Computed values

Calculations on VPd6CuAu in Cm with HSE06 (remark: doubtful: it includes the strain energy of another functional's geometry) yield an energy of mixing from VPd6Au2 and VPd6Cu2 in the C2/m structure of -29.10 meV/atom.